First-principles data

r²SCAN predicts that Sr5SnGe2 (space group I4/mcm) has an imaginary part of the dielectric constant due to interband transitions at 0.5 eV of 2.0, an imaginary part of the dielectric constant due to interband transitions at 0.75 eV of 6.1, an imaginary part of the dielectric constant due to interband transitions at 1 eV of 7.4, an imaginary part of the dielectric constant due to interband transitions at 1.25 eV of 7.1, an imaginary part of the dielectric constant due to interband transitions at 1.5 eV of 11 and an imaginary part of the dielectric constant due to interband transitions at 2 eV of 15.
r²SCAN gives ScNi2Ge (space group Cmcm) an imaginary part of the dielectric constant due to interband transitions at 3 eV of 16 and an imaginary part of the dielectric constant due to interband transitions at 5 eV of 7.5.